Simulation summary

| formula | symmetry | theory | principal component of the electric field gradient at the lithium site [×10²¹ V/m²] | EFG asymmetry (Li) | absolute value of eQV_zz/h at the lithium nucleus [MHz] | frequency of the uppermost Li NQR line [MHz] | principal component of the electric field gradient at the chromium site [×10²¹ V/m²] | EFG asymmetry (Cr) |
|---|---|---|---|---|---|---|---|---|
| lithium actinium chromium oxide (LiAc3Cr2O9) | C2, no. 5 | r2SCAN+U | -0.039 | 0.62 | 0.038 | 0.020 | -8.31 | 0.14 |